Calculated properties

monoclinic In5TlS8 (space group Cm, monoclinic) / r²SCAN / field gradient Vzz (Tl): 3.82 ×10²¹ V/m² / field gradient's asymmetry (Tl): 0.44